Simulation summary

Pt5RuGe2Si in Pm, #6 by MACE-MPA-0 (machine-learned potential) → shear modulus (VRH average) 35.48 GPa, Young's modulus (Voigt–Reuss–Hill average) 99.62 GPa, Hill-averaged Poisson ratio 0.404, longitudinal acoustic velocity (polycrystalline average) 3.814 km s⁻¹, transverse sound velocity v_t of the polycrystalline aggregate 1.531 km s⁻¹, Debye temperature Θ_D from the average sound velocity 208.3 K